Computed values

crystal, symmetry, functional, result
Pd₃Ru₃Ge₂Si, #174, PET-OMAD-S (machine-learned potential), elastic constant C44 85.66 GPa; Poisson's ratio (Hill average) 0.389; longitudinal speed of sound in a polycrystal 5.063 km/s; transverse speed of sound in a polycrystal 2.157 km/s; elastic Debye temperature 299.2 K
ordered Hg₀.₂Zn₀.₈S₀.₂Te₀.₈, #160, HSEsol, computed smallest direct gap 0.657 eV